Calculated properties

Formula	Symmetry	System	Functional	Remark	Result
gaseous ClF2	-	name: chlorine difluoride	ωB97X-D3(BJ)	-	harmonic vibrational frequency of mode 1 of 3 (ascending order) 263 cm-1; harmonic vibrational frequency of mode 2 of 3 (ascending order) 584 cm-1; harmonic vibrational frequency of mode 3 of 3 (ascending order) 593 cm-1
gas-phase reaction Ru(cymene) + Si(NH2)4 → RuH(NHSi(NH2)3)(cymene)	-	second reactant: a molecular model of an amino group; surface modeled: silicon nitride; cymene: p-cymene	transition-state theory with Eckart tunneling on PBE0-D3(BJ)//ωB97X-D3(BJ) (ωB97X-V for some structures)	not checked against measurements; another of the model's groups binds in the highest saddle, which may lie too low; needs a change of spin, so may be far slower; overstated, as the saddle lies below the reactants	log₁₀ k_∞ at 100 °C (singlet PES, k_∞ in cm³ molec⁻¹ s⁻¹) -9.6; log₁₀ k_∞ at 200 °C (singlet PES, k_∞ in cm³ molec⁻¹ s⁻¹) -9.5; log₁₀ k_∞ at 300 °C (singlet PES, k_∞ in cm³ molec⁻¹ s⁻¹) -9.5; log₁₀ k_∞ at 400 °C (singlet PES, k_∞ in cm³ molec⁻¹ s⁻¹) -10.0
gaseous HfI3	-	-	ωB97M-V//ωB97X-D3(BJ)	-	spin multiplicity M of the ground electronic state 2
an O vacancy near the interface of monoclinic HfO2(001) on amorphous SiO2	-	5.9 Å into the monoclinic HfO2 from interface 1, at a site bonded to 3 Hf	DFT-HSE06	one site in one model	total spin magnetic moment (q = +2) 0.00 Bohr magnetons; minimum Hf–Hf distance across the vacancy (q = +2) 3.60 Å
H-terminated Si(100)-(2×1), one H per dimer atom	-	etch step H2O2(g) → H2O (near the surface, with no covalent bond to it) + O (on the site's own Si and its neighbour Si), with the surface's Si-Si (the named bond) parted (the first reaction of H2O2 near the Si-Si dimer bond of (*O)(*Si)(*SiH)SiH; O inserted in one of its back bonds), 1.18 nm² supercell	HSE06-D3(BJ)//r2SCAN+rVV10 with a CCSD(T) cluster correction	not checked against measurements	adsorption energy of the unreacted molecule (negative = exothermic) -0.32 eV; reaction energy relative to the separated reactants -5.97 eV
O vacancy close to the interface between Al2O3 and 4H-SiC(0001)	-	5.9 Å from the Si-face 4H-SiC (0001) interface (interface 1) into the amorphous Al2O3, bonded to 3 Al	TASK	one site in one model; includes a wider rearrangement of the stack; not converged with the cell's size; a lower structure may be missing; the same calculation in HSE06 missed its lab check	defect level (+2/0) above E_V of 4H-SiC 1.87 eV
gaseous NFBr2	-	name: dibromofluoroamine	ωB97M-V//ωB97X-D3(BJ)	-	ionisation energy (vertical) 10.45 eV
transition state of the gas-phase ligand exchange Pt(acac)2 + Zn(C2H5)2 → Pt(C2H5)(acac) + Zn(C2H5)(acac)	-	singlet path; acac: acetylacetonate	ωB97X-D3(BJ)	-	r(Pt–O) for the bond being broken 1.99 Å; bond order (Mayer) of the Pt–O bond undergoing cleavage 0.75; r(Zn–C) for the bond being broken 2.03 Å; bond order (Mayer) of the Zn–C bond undergoing cleavage 0.84; forming Pt–C bond length 2.64 Å; BO_Mayer(Pt–C) of the forming bond 0.17
non-crystalline InGaZnO4 formed by cooling at 3 kelvin per picosecond	-	O atom (bonded to 2 In, 1 Ga and 1 Zn at 1.85 to 2.19 Å), defect-free, melt-quenched sample 4	DFT-r2SCAN	such values missed their lab check; a learned potential made the glass; the sign means little, as η is near 1	C_Q(¹⁷O) -2.50 MHz; quadrupole asymmetry parameter η 0.94
freestanding 1T-SnS2 monolayer with one N adatom	-	-	DFT-HSE06	the same atoms are lower as another defect; such sites, shapes and spins missed their lab check	Bader net charge on nitrogen in charge state +1 -1.29 e; net magnetic moment from spin at q = 0 1 Bohr magnetons; shortest N–S interatomic distance at charge 0 1.57 Å; N atom height h relative to the outer atomic plane of the sheet at charge 0 0.41 Å; Bader net charge on nitrogen in charge state 0 -1.23 e; net magnetic moment from spin at q = -1 0.0 Bohr magnetons
O/TiN(111) (1 ML in bulk-continuation N sites, 1/3 of the O present as OH)	-	surface Ti atom (bonded to 3 O, and to 2 Cl of the adsorbate; 1.0 Å above the adsorbate-free surface's top heavy atom) beside reacted Cl2 (split into 2 × Cl (on Ti)), adsorbate coverage of 1.08 per nm²	PBEsol ΔSCF on r2SCAN+rVV10 geometries	its lab check passed, but had no case like this; an idealized termination; other products may be lower	titanium 2p3/2 core-electron binding energy shift (ΔCEBE) from the same level in the substrate 1.14 eV
single Co adatom at a close-packed step on the Cu(100) surface	-	-	RPBE	the same calculation in r2SCAN+rVV10 missed its lab check on barriers	E_d on the upper terrace (hop mechanism) 0.574 eV; diffusion barrier for hopping along the lower step edge 0.349 eV; E_hop for descent over the step (from the upper edge) 0.850 eV; Ehrlich–Schwöbel barrier via hopping (saddle-point energy at the step minus that on the terrace) 0.331 eV; step-edge exchange barrier for downward transport, referenced to the adatom at the upper edge 0.462 eV; saddle-point energy for step descent by exchange relative to the terrace-diffusion saddle point -0.057 eV
CH3NH(ads) → CH3(ads) + NH(ads) on Mo5Si3(110) with Si termination	-	-	r2SCAN+rVV10//rev-vdW-DF2	not checked against measurements	reaction energy with each species adsorbed separately -0.49 eV
reaction Rh(CH2CHCHCH2)(Cp)* → Rh(Cp)* + CH2CHCHCH2* on Rh(111)	-	-	RPBE//rev-vdW-DF2	this method puts whole depositions too far uphill	reaction energy with each species adsorbed separately -0.91 eV
amorphous oxide with a metal composition of In:Ga:Zn = 4:2:3	-	O atom (bonded to 3 In and 1 Zn; 3.11 Å from the defect) at an O vacancy holding one H (charge -1; as H on metal; the missing O was bonded to 3 In and 1 Zn; nearest metals In at 1.9 Å, In at 2.2 Å, In at 2.2 Å, In at 2.4 Å and Zn at 2.9 Å)	DFT-r2SCAN	such values missed their lab check; a learned potential made the glass; it may ionize in a larger cell; metals trap two of the electrons, and in HSE06 such forms are almost never as stable as charge +1	C_Q(¹⁷O) 2.24 MHz; quadrupole asymmetry parameter η 0.51
gas-phase reaction Zr(MeCp)I3 → Zr(MeCp)I2 + I	-	-	a collision-limit estimate on PBE0-D3(BJ)	not checked against measurements	log10(k∞,max/s⁻¹) at 200 °C -17.0; log10(k∞,max/s⁻¹) at 300 °C -11.0; log10(k∞,max/s⁻¹) at 400 °C -6.8
isolated neutral Co–As atom pair	-	lowest-energy electronic state found	scalar-relativistic r2SCAN	-	ε_HOMO(R = 0.6 Å) -4.57 eV; ε_HOMO(R = 0.7 Å) -5.09 eV; ε_HOMO(R = 0.8 Å) -5.52 eV; ε_HOMO(R = 0.9 Å) -4.76 eV; ε_HOMO(R = 1 Å) -4.87 eV; ε_HOMO(R = 1.1 Å) -4.46 eV
clean Ru(0001)	-	reaction [C6H17N2Si]* + TiCl4 → Cl* + [C6H17N2Si]TiCl3* at a full inhibitor layer of bis(dimethylamino)dimethylsilane (bound by SiMe2(NMe2)2 → SiC6H17N2* + ½ H2; 1.9 per nm²), surface cell area 1.57 nm²	r2SCAN+rVV10	not checked against measurements; from a constrained structure, not a true saddle	transition-state energy relative to the separated reactants -0.66 eV
adlayer of atomic Ni on Ni-terminated δ-Ni2Si(100) (axes b < a < c)	-	supercell area of 1.05 nm²	r2SCAN+rVV10//rev-vdW-DF2	not checked against measurements; may include the slab's own magnetism; the program warned about an electronic state	E_form per adsorbate (mean, 3.8 nm⁻², μ_Ni = bulk Ni) 0.17 eV
the reaction MoO(EtCp)* → MoO* + (EtCp)* on Mo(110)	-	-	rev-vdW-DF2	the saddle has no imaginary mode on a rigid slab	length of the breaking Mo-C bond in the transition state 2.86 Å; q_ads(TS), net Bader charge -1.82 e; ΔZPE‡ (forward) -0.05 eV
ruthenium aluminide (RuAl)	Pm-3m, No. 221	V_Al–P complex, 8 Ru and 6 Al around the P atom, energy to form the vacancy counted, P2 gas as the P source, removed Al placed in a pure Al reservoir	DFT-r2SCAN	not checked against measurements	E_sol (no ZPE) -1.11 eV; ZPE-corrected solution energy -1.09 eV
the Ti vacancy on Al-terminated L10 TiAl(100)	-	ideal cut, lowest-energy termination	DFT-PBEsol	the same calculation in r2SCAN missed its lab check on pure metals' adatoms; its lowest form is Al vacancy plus Al on Ti's site; uses lower magnetic states in which it wasn't relaxed	energy barrier to migration parallel to [010] 1.61 eV; E_f + E_m, diffusion ∥ [010], stoichiometric, 300 °C 2.71 eV; migration energy E_m for motion across [010] 1.93 eV; activation energy Q for diffusion transverse to [010], formation plus migration, at exact stoichiometry and 300 °C 3.03 eV
polar orthorhombic (Pca21) HfO2 with Ba on 3.12% of the cation sites and compensating vacancies on 1.56% of the O sites	-	-3% biaxial strain relative to the polar phase's (111) plane, lowest-energy orientation for this phase, one Hf31BaO63 SQS cell	HSE06 on r2SCAN+rVV10 geometries	not checked against measurements	calculated band-gap energy (counting any defect levels) 5.49 eV
polar orthorhombic (Pca21) ZrO2 with Al on 6.25% of the cation sites and compensating vacancies on 1.56% of the O sites	-	(111) layer strained biaxially by +1%, random alloy modelled by a single Zr30Al2O63 SQS, no domain walls, long axis as 1 and polarization direction as 3, fluorite taken as the nonpolar reference	DFT-r2SCAN	not checked against measurements	piezoelectric tensor component e33 -1.10 C/m²; piezoelectric tensor component e31 -1.88 C/m²; piezoelectric tensor component e32 -1.90 C/m²; piezoelectric tensor component e15 -0.33 C/m²; piezoelectric tensor component e24 1.12 C/m²